Calculated properties

compound  case  functional  remark  result
the reaction acac* + H2O* → Hacac* + OH* on Rh(111)  Hacac: acetylacetone (enol), acac: acetylacetonate  rev-vdW-DF2  not checked against measurements  reaction energy with each species adsorbed separately 0.08 eV
cyclo[C(CH2CH3)CHCH(O)CHCHCH]* + O* → cyclo[C(CHCH3)CHCH(O)CHCHCH]* + OH* on Mo(111)  -  r2SCAN+rVV10//rev-vdW-DF2  not checked against measurements  reaction energy with each species adsorbed separately 0.18 eV
reaction Ni(acac)* + H* → Ni* + Hacac* on Ni/Si-terminated NiSi(111)  Hacac: acetylacetone (enol), acac: acetylacetonate  optB88-vdW//rev-vdW-DF2  this method puts whole depositions too far uphill  reaction energy with each species adsorbed separately 0.82 eV
the reaction CH3NH2* → CH2NH2* + H* on Si-terminated hexagonal MoSi2(10-11)  -  rev-vdW-DF2  not checked against measurements; the surface itself rearranges  reaction energy with each species adsorbed separately 0.07 eV
Ru(0001) surface, no adsorbates or surface termination groups  reaction Ti(NMe2)3* → Ti(NMe2)2* + NMe2* (further dissociation; following Ti(NMe2)4 → Ti(NMe2)3* + NMe2*; the grafted Ti is bonded to three Ru of the surface), surface cell area 1.01 nm²  rev-vdW-DF2//r2SCAN+rVV10  not checked against measurements  reaction energy ΔE 0.55 eV; reaction energy to the product, at the best site found 0.21 eV
amorphous-phase Zr2Al2O7  reaction Zr-O + H2O → Zr-OH + H-O of one molecule with one Zr-O bond, one scissile bond of 1.97 Å chosen for a low-energy product, 6 O around the attacked Zr, 3 Zr around the leaving O at 104° and 146° to the scissile bond  r2SCAN+rVV10  this method missed its lab check on reaction energies; a learned potential made the glass; other bonds change too; the search is unsure in glasses with a metal; the molecule splits at another bond first; the attacked bond doesn't fully break  E(product) − E(empty glass) − E(free molecule) -1.00 eV
amorphous Si3N4 with surface densities of 4.3 NH2 and 4.3 NH per nm²  reaction [C2H2N3]* + MoO2Cl2 → Cl* + [C2H2N3]MoO2Cl at a full inhibitor layer of 1,2,4-triazole (bound by triazole + NH2* → C2H2N3* + NH3; 3.4 per nm²), 1.16 nm² surface unit cell  ωB97M-V//r2SCAN+rVV10  not checked against measurements; its edge-sharing tetrahedra may be unusually reactive; one patch of a glass that a learned potential made; the slab has a lower form  energy of the adsorbed products relative to the separated reactants -0.79 eV; ΔE_r for non-interacting reactants going to non-interacting products 0.42 eV
the reaction ZnCl* + H* → Zn* + HCl* on Ir(111)  -  optB88-vdW//rev-vdW-DF2  this method puts whole depositions too far uphill  reaction energy with each species adsorbed separately 1.39 eV
WF6* + H* → WF5* + HF* on Si-terminated tetragonal WSi2(112)  -  rev-vdW-DF2  this method puts whole depositions too far uphill  reaction energy with each species adsorbed separately 0.81 eV
SiO2 (amorphous, F coverage 4.1 nm⁻²)  etch step (*O)SiF3 + HF(g) + NH3(g) → *OH + NH3(g) + SiF4(g) (HF breaking the last Si-O back bond, with NH3 as the proton's relay; once the site has reacted with 1 HF), Si site with initial Si-F bond lengths of 1.56, 1.57 and 1.57 Å and Si-O of 1.61 Å, cleavage of the 1.61 Å bond, 1.45 nm² surface cell  r2SCAN+rVV10  not checked against measurements; one patch of a glass that a learned potential made; one site of one small amorphous model; the surface is metastable, as it has a lower form  ΣE(isolated products) − ΣE(isolated reactants) -0.20 eV; ΔE_r for the most favorable site identified (isolated reactants → isolated products) -0.27 eV; reaction energy before product desorption (relative to isolated reactants) -1.38 eV; energy to remove the two co-adsorbed product molecules to the gas phase 1.18 eV
bare (0001) face of cobalt  reaction BuPO3H2 → O2P(OH)Bu* + H* (by O-H scission; BuPO3H2 = butylphosphonic acid), 1.47 nm² surface unit cell  RPBE//r2SCAN+rVV10  not checked against measurements  ΔE_r for forming the adsorbed products from the non-interacting reactants, with the surface annealed -0.41 eV
clean TiN(100)  reaction iPrOH → C3H7O* + H* (by C-H scission, with the H going to the surface's N; iPrOH = isopropanol), 1.16 nm² surface unit cell  r2SCAN+rVV10  not checked against measurements; its electronic state is in doubt  energy of the adsorbed products relative to the separated reactants 0.11 eV